Calculated properties

We ran DFT-r2SCAN on the 12 O atoms (those within 4 Å of the defect) at interstitial H (charge -1; as H on metal; nearest metals Ga at 1.7 Å, Ga at 1.7 Å, Ga at 2.8 Å, Ga at 3.1 Å and Zn at 3.3 Å) in amorphous In-Ga-Zn oxide (In:Ga:Zn = 2:1:1) (remark: not checked against measurements; a learned potential made the glass; usually not the lowest form at this charge; without the cell's charged background, about 0.2 eV higher per unit of positive charge) and found that its mean initial-state ΔE_B(O 1s) relative to the same atoms with no defect is -0.01 eV. When the 11 non-hydroxyl O atoms (those within 4 Å of the defect) at interstitial H (charge +1; as a hydroxyl; nearest metals Ga at 2.4 Å, In at 2.6 Å, In at 2.7 Å, In at 3.0 Å and Ga at 3.3 Å) in amorphous In-Ga-Zn oxide (In:Ga:Zn = 2:2:1) is calculated with DFT-r2SCAN (remark: not checked against measurements; a learned potential made the glass; includes a lasting rearrangement of the glass; without the cell's charged background, about 0.2 eV higher per unit of positive charge), the mean initial-state ΔE_B(O 1s) relative to the same atoms with no defect is 0.05 eV.